Relaxed structures from a DFT study of Cr on Ge's site at the Lomer edge dislocation in Ge (Fd-3m)

They can include metastable forms and reference structures, such as a clean host or a free molecule. Learned potentials proposed many of the starting structures, and made any amorphous part.

The defect in the dipole's cell (CrGe559, charge +1, net moment 3 μB), relaxed in r2SCAN:
560
Lattice="19.962 -20.1924 -2.0262 19.9653 20.1924 1.9898 0 0 16.0607" pbc="T T T"
Ge 30.615 -4.759 -0.147
Ge 27.777 -0.557 -0.061
Ge 33.447 -0.558 -0.062
Ge 20.059 -18.033 -0.019
Ge 22.161 -16.589 -0.024
Ge 18.182 -16.544 -0.019
Ge 20.5 -12.27 -0.023
Ge 24.507 -12.268 -0.026
Ge 16.598 -12.212 -0.02
Ge 12.661 -12.09 -0.016
Ge 10.645 -10.77 -0.01
Ge 14.67 -10.77 -0.017
Ge 18.57 -10.792 -0.02
Ge 22.506 -10.816 -0.025
Ge 26.57 -10.839 -0.028
Ge 8.641 -6.781 -0.007
Ge 12.637 -6.78 -0.013
Ge 16.517 -6.613 -0.017
Ge 20.394 -6.487 -0.023
Ge 24.43 -6.44 -0.028
Ge 28.571 -6.285 -0.034
Ge 32.652 -6.29 -0.03
Ge 10.64 -5.485 -0.009
Ge 6.775 -5.274 -0.008
Ge 14.506 -5.272 -0.011
Ge 18.354 -5.055 -0.02
Ge 22.333 -5.025 -0.026
Ge 26.396 -4.938 -0.045
Ge 34.825 -4.942 -0.05
Ge 9.393 -1.319 -0.011
Ge 11.884 -1.319 -0.007
Ge 5.642 -0.824 -0.004
Ge 15.636 -0.824 -0.015
Ge 1.618 -0.744 -0.002
Ge 19.667 -0.743 -0.018
Ge 23.707 -0.683 -0.024
Ge 37.513 -0.682 -0.036
Ge 30.613 -3.243 1.918
Ge 19.685 -19.442 1.986
Ge 22.344 -15.156 1.984
Ge 18.368 -15.129 1.988
Ge 20.404 -13.695 1.986
Ge 24.43 -13.734 1.982
Ge 16.526 -13.583 1.988
Ge 10.64 -9.434 1.997
Ge 14.665 -9.43 1.991
Ge 18.568 -9.398 1.988
Ge 22.507 -9.364 1.982
Ge 26.573 -9.335 1.979
Ge 30.609 -9.319 1.974
Ge 8.625 -8.113 2.001
Ge 12.659 -8.112 1.996
Ge 16.595 -7.983 1.992
Ge 20.495 -7.914 1.985
Ge 24.504 -7.909 1.979
Ge 28.579 -7.812 1.969
Ge 10.638 -4.182 1.998
Ge 6.865 -3.912 2
Ge 14.412 -3.911 1.995
Ge 18.162 -3.638 1.986
Ge 22.151 -3.591 1.981
Ge 26.272 -3.485 1.97
Ge 34.951 -3.489 1.966
Ge 8.866 -2.608 1.996
Ge 12.412 -2.608 2.001
Ge 5.19 -2.222 2.002
Ge 16.09 -2.22 1.994
Ge 20.045 -2.15 1.99
Ge 24.072 -2.103 1.982
Ge 37.148 -2.104 1.968
Ge 28.239 -1.953 1.958
Ge 32.985 -1.955 1.956
Ge 8.277 1.97 2.001
Ge 13.004 1.97 1.996
Ge 4.114 2.112 2.004
Ge 17.171 2.11 1.994
Ge 21.193 2.155 1.99
Ge 25.143 2.225 1.988
Ge 36.08 2.228 1.976
Ge 28.84 2.593 1.963
Ge 32.387 2.592 1.966
Ge 10.639 3.245 1.998
Ge 6.307 3.498 2
Ge 14.975 3.495 1.998
Ge 19.09 3.599 1.996
Ge 23.076 3.644 1.995
Ge 26.838 3.9 1.982
Ge 34.388 3.902 1.972
Ge 30.614 4.168 1.972
Ge 8.623 7.836 1.998
Ge 12.667 7.835 1.997
Ge 16.744 7.92 1.996
Ge 20.752 7.918 1.992
Ge 24.654 7.976 1.986
Ge 28.591 8.101 1.981
Ge 10.644 9.348 1.994
Ge 14.68 9.35 1.996
Ge 18.745 9.371 1.994
Ge 22.682 9.395 1.988
Ge 26.585 9.42 1.986
Ge 24.73 13.577 1.986
Ge 16.827 13.747 1.994
Ge 20.857 13.699 1.992
Ge 22.896 15.133 1.987
Ge 18.922 15.163 1.989
Ge 20.054 -18.036 3.994
Ge 22.156 -16.591 3.99
Ge 18.175 -16.549 3.993
Ge 20.501 -12.269 3.993
Ge 24.507 -12.267 3.989
Ge 16.597 -12.212 3.996
Ge 12.66 -12.092 4
Ge 10.645 -10.771 4.005
Ge 14.669 -10.771 3.999
Ge 18.57 -10.793 3.995
Ge 22.507 -10.815 3.99
Ge 26.572 -10.838 3.988
Ge 8.64 -6.781 4.008
Ge 12.637 -6.78 4.002
Ge 16.519 -6.612 3.998
Ge 20.398 -6.486 3.991
Ge 24.433 -6.442 3.987
Ge 28.561 -6.296 3.979
Ge 32.66 -6.298 3.978
Ge 10.639 -5.485 4.006
Ge 6.773 -5.274 4.007
Ge 14.508 -5.272 4.004
Ge 18.358 -5.055 3.995
Ge 22.34 -5.025 3.99
Ge 26.402 -4.943 3.982
Ge 34.817 -4.946 3.978
Ge 30.61 -4.759 3.964
Ge 9.392 -1.319 4.004
Ge 11.884 -1.319 4.008
Ge 5.637 -0.826 4.01
Ge 15.64 -0.824 4
Ge 1.608 -0.746 4.012
Ge 19.676 -0.745 3.996
Ge 23.724 -0.689 3.99
Ge 37.496 -0.69 3.977
Ge 27.833 -0.553 3.979
Ge 33.392 -0.553 3.975
Ge 7.864 0.553 4.008
Ge 13.414 0.553 4.004
Ge 3.763 0.694 4.011
Ge 17.52 0.692 4.002
Ge 21.568 0.748 3.998
Ge 25.607 0.827 3.993
Ge 35.62 0.829 3.979
Ge 29.366 1.317 3.981
Ge 31.861 1.317 3.983
Ge 10.643 4.781 4.006
Ge 6.441 4.961 4.008
Ge 14.845 4.958 4.005
Ge 18.907 5.032 4.003
Ge 22.885 5.057 4
Ge 26.742 5.263 3.987
Ge 34.48 5.266 3.979
Ge 30.612 5.472 3.981
Ge 8.593 6.316 4.005
Ge 12.691 6.315 4.004
Ge 16.818 6.454 4.005
Ge 20.849 6.491 4.002
Ge 24.731 6.606 3.995
Ge 28.614 6.768 3.989
Ge 32.612 6.77 3.982
Ge 18.747 10.823 4.002
Ge 22.683 10.789 3.997
Ge 26.583 10.76 3.994
Ge 14.683 10.852 4.005
Ge 24.656 12.205 3.993
Ge 16.75 12.278 3.999
Ge 20.757 12.272 3.998
Ge 12.678 12.375 3.996
Ge 23.083 16.55 3.996
Ge 19.102 16.598 3.997
Ge 21.207 18.039 3.993
Ge 19.685 -19.443 6.001
Ge 22.342 -15.157 5.997
Ge 18.367 -15.131 6
Ge 20.403 -13.696 5.999
Ge 24.429 -13.735 5.995
Ge 16.525 -13.583 6.004
Ge 10.64 -9.434 6.012
Ge 14.665 -9.429 6.005
Ge 18.57 -9.398 6.002
Ge 22.508 -9.362 5.997
Ge 26.576 -9.332 5.995
Ge 30.608 -9.323 5.994
Ge 8.625 -8.113 6.016
Ge 12.659 -8.111 6.011
Ge 16.596 -7.983 6.006
Ge 20.496 -7.914 6
Ge 24.506 -7.908 5.997
Ge 28.586 -7.809 5.994
Ge 10.638 -4.182 6.013
Ge 6.864 -3.912 6.015
Ge 14.413 -3.911 6.01
Ge 18.164 -3.638 6.001
Ge 22.154 -3.592 5.998
Ge 26.273 -3.487 5.995
Ge 34.949 -3.491 5.991
Ge 30.613 -3.233 5.993
Ge 8.865 -2.608 6.011
Ge 12.412 -2.608 6.016
Ge 5.188 -2.223 6.017
Ge 16.091 -2.22 6.009
Ge 20.048 -2.151 6.006
Ge 24.075 -2.103 6.001
Ge 37.145 -2.105 5.986
Ge 28.243 -1.959 5.996
Ge 32.98 -1.96 5.992
Ge 8.275 1.97 6.015
Ge 13.005 1.969 6.011
Ge 4.111 2.112 6.018
Ge 17.172 2.11 6.008
Ge 21.197 2.153 6.004
Ge 25.154 2.22 6
Ge 36.068 2.223 5.987
Ge 28.839 2.602 5.991
Ge 32.387 2.602 5.994
Ge 10.639 3.244 6.013
Ge 6.305 3.498 6.014
Ge 14.976 3.495 6.012
Ge 19.093 3.597 6.011
Ge 23.082 3.639 6.007
Ge 26.838 3.906 5.998
Ge 34.388 3.907 5.989
Ge 30.613 4.176 5.993
Ge 8.623 7.837 6.013
Ge 12.667 7.835 6.012
Ge 16.744 7.92 6.013
Ge 20.751 7.919 6.007
Ge 24.655 7.975 6.002
Ge 28.592 8.098 5.997
Ge 10.644 9.349 6.01
Ge 14.68 9.35 6.012
Ge 18.744 9.371 6.009
Ge 22.683 9.394 6.004
Ge 26.586 9.418 6.001
Ge 24.727 13.577 6.001
Ge 16.824 13.745 6.008
Ge 20.853 13.7 6.006
Ge 22.892 15.132 6.003
Ge 18.914 15.163 6.004
Ge 20.058 -18.035 8.008
Ge 22.159 -16.589 8.004
Ge 18.181 -16.545 8.006
Ge 20.5 -12.27 8.007
Ge 24.506 -12.268 8.002
Ge 16.598 -12.212 8.012
Ge 12.661 -12.09 8.016
Ge 10.645 -10.771 8.02
Ge 14.669 -10.77 8.013
Ge 18.569 -10.793 8.01
Ge 22.506 -10.816 8.005
Ge 26.57 -10.839 8.002
Ge 8.64 -6.781 8.023
Ge 12.637 -6.779 8.017
Ge 16.519 -6.612 8.012
Ge 20.398 -6.486 8.006
Ge 24.432 -6.443 8.005
Ge 28.561 -6.296 8.01
Ge 32.66 -6.298 8.009
Ge 10.639 -5.485 8.021
Ge 6.773 -5.274 8.022
Ge 14.508 -5.272 8.019
Ge 18.358 -5.055 8.011
Ge 22.34 -5.025 8.009
Ge 26.402 -4.944 8.009
Ge 34.816 -4.946 8.004
Ge 30.611 -4.759 8.023
Ge 9.392 -1.319 8.019
Ge 11.884 -1.319 8.023
Ge 5.636 -0.825 8.025
Ge 15.64 -0.824 8.015
Ge 1.608 -0.746 8.027
Ge 19.675 -0.745 8.011
Ge 23.724 -0.689 8.009
Ge 37.496 -0.69 7.995
Ge 27.833 -0.553 8.012
Ge 33.392 -0.554 8.008
Ge 7.864 0.553 8.023
Ge 13.414 0.553 8.018
Ge 3.762 0.693 8.025
Ge 17.52 0.692 8.016
Ge 21.568 0.748 8.014
Ge 25.607 0.827 8.01
Ge 35.619 0.828 7.995
Ge 29.366 1.317 8.003
Ge 31.861 1.316 8.005
Ge 10.642 4.78 8.02
Ge 6.44 4.961 8.022
Ge 14.845 4.959 8.019
Ge 18.906 5.031 8.017
Ge 22.884 5.058 8.011
Ge 26.741 5.262 8.008
Ge 34.48 5.265 8
Ge 30.611 5.471 8.005
Ge 8.594 6.317 8.021
Ge 12.69 6.315 8.019
Ge 16.819 6.452 8.019
Ge 20.848 6.491 8.014
Ge 24.731 6.605 8.011
Ge 28.614 6.768 8.007
Ge 32.611 6.769 8
Ge 18.745 10.824 8.017
Ge 22.681 10.79 8.011
Ge 26.582 10.76 8.008
Ge 14.679 10.856 8.019
Ge 24.655 12.205 8.008
Ge 16.747 12.28 8.017
Ge 20.755 12.273 8.013
Ge 12.668 12.382 8.019
Ge 23.08 16.55 8.011
Ge 19.099 16.595 8.014
Ge 21.203 18.039 8.009
Ge 19.695 -19.44 10.015
Ge 22.343 -15.157 10.013
Ge 18.368 -15.131 10.016
Ge 20.403 -13.696 10.014
Ge 24.429 -13.734 10.011
Ge 16.525 -13.584 10.019
Ge 10.64 -9.433 10.027
Ge 14.665 -9.429 10.02
Ge 18.568 -9.399 10.017
Ge 22.506 -9.364 10.012
Ge 26.572 -9.337 10.01
Ge 30.608 -9.32 10.013
Ge 8.625 -8.113 10.03
Ge 12.659 -8.112 10.025
Ge 16.595 -7.983 10.021
Ge 20.494 -7.915 10.015
Ge 24.503 -7.91 10.014
Ge 28.577 -7.815 10.018
Ge 10.638 -4.182 10.028
Ge 6.864 -3.912 10.03
Ge 14.412 -3.911 10.025
Ge 18.162 -3.638 10.016
Ge 22.15 -3.59 10.015
Ge 26.272 -3.485 10.019
Ge 34.951 -3.489 10.016
Ge 8.866 -2.608 10.026
Ge 12.411 -2.608 10.031
Ge 5.19 -2.222 10.033
Ge 16.089 -2.22 10.024
Ge 20.044 -2.151 10.021
Ge 24.072 -2.103 10.019
Ge 37.148 -2.105 10.005
Ge 28.239 -1.954 10.033
Ge 32.985 -1.955 10.028
Ge 8.276 1.97 10.03
Ge 13.004 1.969 10.025
Ge 4.113 2.112 10.032
Ge 17.17 2.11 10.022
Ge 21.192 2.155 10.019
Ge 25.142 2.226 10.012
Ge 36.079 2.226 10
Ge 28.839 2.592 10.02
Ge 32.386 2.592 10.023
Ge 10.639 3.244 10.027
Ge 6.307 3.498 10.029
Ge 14.975 3.495 10.027
Ge 19.091 3.597 10.025
Ge 23.075 3.644 10.018
Ge 26.838 3.9 10.016
Ge 34.388 3.901 10.006
Ge 30.613 4.168 10.015
Ge 8.622 7.836 10.029
Ge 12.666 7.835 10.028
Ge 16.744 7.92 10.025
Ge 20.751 7.917 10.022
Ge 24.653 7.976 10.017
Ge 28.59 8.1 10.012
Ge 10.643 9.349 10.03
Ge 14.678 9.351 10.026
Ge 18.744 9.371 10.024
Ge 22.682 9.395 10.018
Ge 26.584 9.419 10.016
Ge 24.727 13.577 10.015
Ge 16.824 13.745 10.026
Ge 20.853 13.7 10.022
Ge 22.891 15.132 10.018
Ge 18.914 15.163 10.022
Ge 30.615 -3.244 10.069
Ge 20.059 -18.033 12.025
Ge 22.16 -16.59 12.021
Ge 18.18 -16.546 12.023
Ge 20.5 -12.27 12.023
Ge 24.507 -12.268 12.018
Ge 16.599 -12.212 12.027
Ge 12.661 -12.09 12.03
Ge 10.645 -10.771 12.035
Ge 14.67 -10.77 12.029
Ge 18.57 -10.793 12.025
Ge 22.506 -10.816 12.02
Ge 26.57 -10.84 12.018
Ge 8.64 -6.781 12.038
Ge 12.637 -6.78 12.032
Ge 16.517 -6.613 12.027
Ge 20.393 -6.487 12.02
Ge 24.429 -6.44 12.019
Ge 28.569 -6.288 12.019
Ge 32.649 -6.287 12.02
Ge 10.639 -5.485 12.036
Ge 6.774 -5.274 12.038
Ge 14.506 -5.272 12.034
Ge 18.354 -5.055 12.026
Ge 22.332 -5.026 12.024
Ge 26.395 -4.939 12.036
Ge 34.823 -4.941 12.032
Ge 9.393 -1.319 12.034
Ge 11.884 -1.319 12.038
Ge 5.641 -0.825 12.04
Ge 15.636 -0.824 12.029
Ge 1.617 -0.744 12.042
Ge 19.666 -0.743 12.025
Ge 23.707 -0.682 12.023
Ge 37.512 -0.684 12.009
Ge 33.445 -0.561 12.049
Ge 7.866 0.554 12.038
Ge 13.412 0.553 12.034
Ge 3.768 0.695 12.04
Ge 17.515 0.693 12.031
Ge 21.559 0.75 12.027
Ge 25.587 0.839 12.017
Ge 35.638 0.837 12.004
Ge 29.357 1.285 12.023
Ge 31.868 1.284 12.025
Ge 10.642 4.78 12.035
Ge 6.44 4.961 12.037
Ge 14.845 4.958 12.034
Ge 18.906 5.032 12.031
Ge 22.884 5.056 12.028
Ge 26.74 5.262 12.022
Ge 34.481 5.264 12.013
Ge 30.611 5.476 12.017
Ge 8.593 6.316 12.036
Ge 12.69 6.314 12.035
Ge 16.818 6.454 12.033
Ge 20.848 6.491 12.03
Ge 24.73 6.605 12.025
Ge 28.612 6.769 12.021
Ge 32.613 6.77 12.013
Ge 18.746 10.823 12.032
Ge 22.682 10.789 12.026
Ge 26.582 10.76 12.023
Ge 14.681 10.853 12.034
Ge 24.655 12.206 12.023
Ge 16.749 12.279 12.035
Ge 20.756 12.272 12.028
Ge 12.675 12.378 12.045
Ge 23.083 16.55 12.027
Ge 19.103 16.597 12.031
Ge 21.207 18.039 12.025
Ge 30.608 -4.759 12.136
Ge 27.774 -0.557 12.051
Ge 19.696 -19.44 14.034
Ge 22.344 -15.156 14.029
Ge 18.368 -15.131 14.032
Ge 20.403 -13.696 14.03
Ge 24.43 -13.734 14.027
Ge 16.526 -13.583 14.034
Ge 10.64 -9.433 14.042
Ge 14.665 -9.429 14.035
Ge 18.569 -9.398 14.033
Ge 22.507 -9.363 14.027
Ge 26.573 -9.336 14.025
Ge 30.609 -9.317 14.024
Ge 8.625 -8.113 14.046
Ge 12.659 -8.111 14.041
Ge 16.595 -7.983 14.037
Ge 20.495 -7.914 14.03
Ge 24.503 -7.909 14.027
Ge 28.576 -7.812 14.024
Ge 10.638 -4.182 14.043
Ge 6.869 -3.912 14.046
Ge 14.408 -3.912 14.04
Ge 18.148 -3.639 14.031
Ge 22.115 -3.591 14.028
Ge 35.026 -3.451 14.023
Ge 26.196 -3.448 14.025
Cr 30.614 -3.035 14.024
Ge 8.868 -2.607 14.042
Ge 12.41 -2.608 14.047
Ge 5.198 -2.222 14.048
Ge 16.081 -2.219 14.039
Ge 20.024 -2.15 14.036
Ge 24.02 -2.106 14.031
Ge 37.201 -2.107 14.017
Ge 28.181 -2.002 14.025
Ge 33.042 -2.006 14.026
Ge 8.277 1.97 14.046
Ge 13.004 1.97 14.041
Ge 4.114 2.112 14.048
Ge 17.17 2.11 14.038
Ge 21.193 2.155 14.034
Ge 25.143 2.223 14.031
Ge 36.079 2.226 14.017
Ge 28.842 2.594 14.022
Ge 32.383 2.594 14.024
Ge 10.639 3.244 14.043
Ge 6.308 3.498 14.045
Ge 14.975 3.495 14.043
Ge 19.09 3.598 14.04
Ge 23.078 3.642 14.037
Ge 26.839 3.899 14.029
Ge 34.387 3.9 14.02
Ge 30.613 4.172 14.024
Ge 8.623 7.836 14.044
Ge 12.666 7.835 14.042
Ge 16.744 7.92 14.041
Ge 20.751 7.917 14.037
Ge 24.653 7.976 14.032
Ge 28.59 8.101 14.027
Ge 10.644 9.348 14.046
Ge 14.68 9.35 14.042
Ge 18.744 9.371 14.04
Ge 22.682 9.395 14.034
Ge 26.584 9.42 14.031
Ge 24.729 13.577 14.031
Ge 16.826 13.748 14.041
Ge 20.857 13.7 14.036
Ge 22.895 15.133 14.034
Ge 18.921 15.163 14.038
Ge 13.412 0.553 16.05
Ge 17.515 0.693 16.048
Ge 21.559 0.75 16.045
Ge 25.587 0.837 16.046
Ge 35.638 0.84 16.031
Ge 29.358 1.286 16.022
Ge 31.869 1.285 16.024
Ge 14.845 4.958 16.05
Ge 18.906 5.032 16.047
Ge 22.884 5.057 16.044
Ge 26.74 5.262 16.034
Ge 34.481 5.265 16.026
Ge 30.612 5.476 16.029
Ge 16.818 6.453 16.049
Ge 20.848 6.491 16.046
Ge 24.73 6.605 16.04
Ge 28.612 6.769 16.035
Ge 32.613 6.771 16.028
Ge 18.746 10.824 16.047
Ge 22.682 10.79 16.042
Ge 26.582 10.761 16.039
Ge 14.681 10.854 16.049
Ge 24.655 12.206 16.038
Ge 16.749 12.279 16.047
Ge 20.756 12.273 16.044
Ge 12.678 12.38 16.05
Ge 19.139 16.597 16.045
Ge 23.097 16.55 16.042
Ge 21.228 18.04 16.04
Ge 7.867 0.554 16.054
Ge 3.769 0.695 16.056
Ge 10.642 4.781 16.051
Ge 6.441 4.961 16.053
Ge 8.593 6.316 16.051
Ge 12.691 6.315 16.05
